Simulation summary

crystal, space group, functional, result
Cmcm TiSi2(001)/Fm-3m NaBr(100) stack, -, r2SCAN+rVV10, shortest distance across the interface 2.90 Å; interfacial dipole energy 0.718 eV
Rh2Co2Fe3Mn, Pn-3m, DFT-r2SCAN, formation energy from the elements -0.24 eV atom⁻¹